formula, space group, theory, net spin moment [μ_B/atom]
Pd3Li2, P63/mmc, r2SCAN meta-GGA, 0.0
AlGaHgGeP4, P21, HSE06 hybrid DFT, 0.0